First-principles data

Calculations on the gas-phase reaction Al(N(CH3)2)(CH3)2 → AlH(CH3)2 + CH3NCH2 with RPBE//PBE0-D3(BJ) (remark: the same calculation in ωB97M-V missed its lab check on main-group barriers; the saddle lies below the separated products) yield an Eyring activation enthalpy at 298 K (single step) of 142.1 kJ/mol. With CCSD(T)//ωB97X-D3(BJ), we obtain for the gas-phase protolysis HfI4 + HCl → HfClI3 + HI (remark: the same calculation in ωB97M-V missed its lab check on activation energies; its basis overbinds saddles with such heavy atoms, so the barrier is probably too low) a singlet TS enthalpy relative to isolated reactants (T = 298 K) of 26.9 kJ/mol. Calculations on the gas-phase reaction La(OiPr)3 + H2O → La(OH)(OiPr)2 + iPrOH with PBE0-D3(BJ) (remark: not checked against measurements; the saddle lies below the separated products; the reactants first form a complex; the barrier from the reactants' complex may be much higher) yield an enthalpy of activation, ΔH‡, at T = 298 K for a single step, with separated reactants as the zero of enthalpy of -64.9 kJ/mol and a S(TS) − ΣS(separated reactants) at 298 K and 1 bar, one step of -155 J/(mol K). Calculations on the gas-phase reaction Ta(NtBu)(NMe2)3 + H2 → Ta(NtBu)H(NMe2)2 + HNMe2 with ωB97M(2)//PBE0-D3(BJ) (remark: not checked against measurements) yield an enthalpy of activation, ΔH‡, at T = 298 K for a single step, with separated reactants as the zero of enthalpy of 106.0 kJ/mol. Calculations on the oxidative addition Ni(CO)3(g) + CH3CH2I(g) → Ni(C2H5)I(CO)3(g) with PBE0-D3(BJ)//ωB97X-D3(BJ) (remark: the same calculation in ωB97M-V missed its lab check on activation energies; backside and radical paths weren't searched) yield a singlet TS enthalpy relative to isolated reactants (T = 298 K) of 90.9 kJ/mol. With ωB97M-V//ωB97X-D3(BJ), we obtain for the vapor-phase conversion of SiBr4 and SiH3N(CH3)2 into SiBr3N(CH3)2 and SiH3Br by exchange of ligands (remark: not checked against measurements; part of the path wasn't followed, so the barrier may be higher) a singlet TS enthalpy relative to isolated reactants (T = 298 K) of 70.6 kJ/mol. With PBE0-D3(BJ)//ωB97X-D3(BJ), we obtain for the oxidative addition RuCl2(CO)2(g) + Si2H6(g) → Ru(SiH3)2Cl2(CO)2(g) (remark: the same calculation in ωB97M-V missed its lab check on activation energies) an enthalpy barrier at 298 K with respect to the free reactants on the triplet potential energy surface of 58.5 kJ/mol. With r²SCAN-D4//ωB97X-D3(BJ), we obtain for the gas-phase conversion of WCl5 to W(HCOO)Cl4 via protonolysis by HCOOH with release of HCl (remark: the same calculation in ωB97M-V missed its lab check on activation energies; strong spin-orbit coupling is left out) an enthalpic barrier at 298 K from infinitely separated reactants along the doublet reaction path of 3.3 kJ/mol. With PW6B95-D3(BJ)//ωB97X-D3(BJ), we obtain for the gas-phase silylation reaction TaCl5 + SiHCl3 → Ta(SiCl3)Cl4 + HCl (remark: not checked against measurements) a singlet TS enthalpy relative to isolated reactants (T = 298 K) of 133.6 kJ/mol. With PBE0-D3(BJ)//ωB97X-D3(BJ), we obtain for the gas-phase conversion of ZnCl2 to ZnClI via protonolysis by HI with release of HCl (remark: the same calculation in ωB97M-V missed its lab check on activation energies) a singlet TS enthalpy relative to isolated reactants (T = 298 K) of -14.9 kJ/mol. Calculations on the gas-phase reaction BMe2(OtBu) → BMe2(OH) + Me2C=CH2 with r²SCAN-D4//PBE0-D3(BJ) (remark: not checked against measurements) yield a one-step enthalpy of the transition state relative to the reactants at 298 K of 200.6 kJ/mol. With r²SCAN-D4//PBE0-D3(BJ), we obtain for the gas-phase reaction InCl2(OEt) → InHCl2 + MeCHO (remark: not checked against measurements) a one-step enthalpy of the transition state relative to the reactants at 298 K of 106.4 kJ/mol. With CCSD(T)//PBE0-D3(BJ), we obtain for the gas-phase reaction GaH2(iPr) → GaH + C3H8 (remark: not checked against measurements) a one-step enthalpy of the transition state relative to the reactants at 298 K of 212.8 kJ/mol. Calculations on the gas-phase reaction Al(C2H5)2(CH3O) → AlH(C2H5)(CH3O) + C2H4 with rev-vdW-DF2//PBE0-D3(BJ) (remark: the same calculation in ωB97M-V missed its lab check on main-group barriers) yield an Eyring activation enthalpy at 298 K (single step) of 127.0 kJ/mol. With r²SCAN-D4//ωB97X-D3(BJ), we obtain for the homogeneous gas reaction AlCl3 + H → AlCl2 + HCl (abstraction by H) (remark: the same calculation in ωB97M-V missed its lab check on activation energies; the saddle lies below the separated products) an enthalpic barrier at 298 K from infinitely separated reactants along the doublet reaction path of 35.5 kJ/mol. Calculations on the gas-phase reaction GaH2(tBu) → GaH3 + Me2C=CH2 with ωB97M-V//PBE0-D3(BJ) (remark: this method missed its lab check) yield a one-step enthalpy of the transition state relative to the reactants at 298 K of 136.9 kJ/mol, a ΔG‡ (298 K, 1 bar), one step of 145 kJ/mol, a ΔG‡ (500 K, 1 bar), one step of 149 kJ/mol and a ΔG‡ (700 K, 1 bar), one step of 154 kJ/mol.